r2SCAN predicts that a neutral missing Zn atom in Y2ZnMnO6 (C2/m, monoclinic) (40-atom host supercell, chemical potentials taken from the elemental phases) has a formation energy of 5.6 eV. HSE06 predicts that a neutral missing Ir atom (site 3 of 3) in MoIr5Al4 (P4/mmm, tetragonal) (40-atom host supercell, chemical potentials taken from the elemental phases) (remark: doubtful: it includes the strain energy of another functional's geometry) has a formation energy of 1.9 eV.